CsRbK<sub>2</sub>Se<sub>6</sub> (space group Cm) was studied in r²SCAN (remark: doubtful: it includes the strain energy of another functional's geometry), where its enthalpy of mixing ΔH<sub>mix</sub> from the P1 end members RbKSe<sub>3</sub> and CsKSe<sub>3</sub> equals -5.858 meV atom⁻¹.